DFT results

| Compound | Symmetry | Case | Method | Calculated Eg [eV] |
|---|---|---|---|---|
| C₁₁H₈BrN₃O | P1̄ | at p = 1 GPa | HSE06+D3 | 3.13 |
| Mn₂GeCl₆ | C2/m | in the Mn₂GeBr₆ lattice | hybrid DFT (HSE06) | 4.25 |
| ZnGeSi₂N₄ | I4̄ | - | r2SCAN+rVV10 | 0.00 |
| VTi₂ZrC₄ | C2/m | -2.4% equibiaxial strain in (001) | DFT (PBEsol) | 0.00 |